monoclinic ordered Al0.75Ga0.25Se0.5S0.5 (Pm, monoclinic) was studied in RS-DDH, where its computed VBM–CBM gap equals 2.37 eV.
trigonal AlAsSiSe (P3m1, trigonal) (+1% [11-20] uniaxial strain) was studied in rSCAN, where its computed VBM–CBM gap equals 1.24 eV.